single Re atom adsorbed on Pd(111); GGA-PBEsol (remark: functionals disagree on its spin); adatom–Pd bond length (shortest) at the most stable site: 2.30 Å; height above the topmost atom of the clean surface at the most stable adsorption site: 1.46 Å; Bader charge in the most favourable adsorption site: 0.54 e; adatom local spin magnetic moment, magnitude, by Hirshfeld analysis at the energetically most favourable site: 1.18 Bohr magnetons